First-principles data

According to r²SCAN-D4//ωB97X-D3(BJ), the gas-phase dissociative ionization e⁻ + SiH2(OMe)2 → SiH(OMe)2⁺ + H + 2 e⁻ (remark: not checked against measurements) has a thermochemical threshold at 0 K of 10.31 eV. At the PBE0-D3(BJ)//ωB97X-D3(BJ) level, the gas-phase dissociative electron attachment e⁻ + MnCp(OH) → Mn(OH) + Cp⁻ (remark: not checked against measurements) shows a thermochemical threshold at 0 K of 1.45 eV. At the ωB97M-V//ωB97X-D3(BJ) level, the gas-phase dissociative electron attachment e⁻ + RhCp2 → RhCp⁻ + Cp (remark: not checked against measurements) shows a thermochemical threshold at 0 K of 3.17 eV. At the CCSD(T)//ωB97X-D3(BJ) level, the gas-phase dissociative electron attachment e⁻ + GaMe(iBu) → GaMe + iBu⁻ (remark: not checked against measurements) shows a thermochemical threshold at 0 K of 1.17 eV.